Calculated properties

| compound | space group | functional | average electronic part of the relative permittivity | long-wavelength index of refraction (isotropic average) | birefringence Δn (n_e − n_o) |
|---|---|---|---|---|---|
| cubic K3TaS4 | I-43m | EV93 | 3.467 | 1.862 | 0.000 |